a-HfO2/a-SiO2 stack, Hf atom (bonded to 5 O at 1.94 to 2.24 Å and 1 Si at 2.86 Å; 2.0 Å from the defect's centre; 1.2 Å into the amorphous HfO2 from the interface) at an O vacancy (charge 0; 0.3 Å into the amorphous HfO2 from the interface) in a stack by HSE06 ΔSCF (remark: atoms' shifts narrowly missed their lab check; one small model of the interface; the frozen core made Hf's shifts 21% too large in test molecules) -> Hf 4f binding energy shift relative to the average inside the defect-free amorphous HfO2 -0.35 eV
amorphous HfO2 on amorphous Al2O3, Hf atom (bonded to 5 O at 2.01 to 2.26 Å; 2.0 Å from the defect's centre; 2.1 Å into the amorphous HfO2 from the interface) at an O vacancy (charge +1; spin moment 1 μB; 3.1 Å into the amorphous HfO2 from the interface) in a stack by r2SCAN ΔSCF on HSE06 geometries (remark: atoms' shifts narrowly missed their lab check; one small model of the interface; the mean of any spin-split line; the frozen core made Hf's shifts 21% too large in test molecules) -> Hf 4f binding energy shift relative to the average inside the defect-free amorphous HfO2 0.15 eV